Formula, Space group, System, Method, Energy to replace an electron hole with H⁺ [eV]
La6MoO12, R-3, H_i defect, "derived from the study of a defect (r²SCAN, against HSE06's band edges), and from the study of self-trapping (r²SCAN, with the carrier's self-interaction removed)", -1.39
BaTm2O4, Pnma, -, "derived from the study of a defect (r²SCAN, against HSE06's band edges), and from the study of self-trapping (r²SCAN, with the carrier's self-interaction removed)", -1.26
SrSc2O4, Cmcm, -, "derived from the study of a defect (r²SCAN, against HSE06's band edges), and from the study of self-trapping (r²SCAN, with the carrier's self-interaction removed)", -1.63
CaY2O4, Fd-3m, -, "derived from the study of a defect (r²SCAN, against HSE06's band edges), and from the study of self-trapping (r²SCAN, with the carrier's self-interaction removed)", -1.27
Ca2Ta2O7, P21, -, "derived from the study of a defect (r²SCAN, against HSE06's band edges), and from the study of self-trapping (r²SCAN, with the carrier's self-interaction removed)", -1.41
BaTiSi3O9, P-6c2, -, "derived from the study of a defect (r²SCAN, against HSE06's band edges), and from the study of self-trapping (r²SCAN, with the carrier's self-interaction removed)", -1.22
Sc3O4F, Pnma, H_i defect, "derived from the study of a defect (r²SCAN, against HSE06's band edges), and from the study of self-trapping (r²SCAN, with the carrier's self-interaction removed)", -1.76